Crystal  Symmetry  Method  Remark  Reciprocal of the direction-averaged inverse hole effective mass [m_0]
LuTaO4  #115  r2SCAN  doubtful  1.262